r2SCAN gives β-WB (Cmcm) a plasma frequency of 7.45 eV, a v_F,rms of 7.62 ×10⁵ m/s, an interconnect figure of merit ρλ of 7.22 ×10⁻¹⁶ Ω m², a minimum plasma frequency of 6.55 eV, a maximum plasma energy ħω_p of 8.28 eV and a resistivity–mean free path product along the best axis of 5.68 ×10⁻¹⁶ Ω m².

r2SCAN+U predicts that monoclinic MnNaAs2O7 (No. 5) has a C44 of 16.9 GPa, a C55 of 77.9 GPa, a C66 of 21.6 GPa, a C15 of -22.0 GPa, a C25 of 20.7 GPa and a C35 of 5.4 GPa.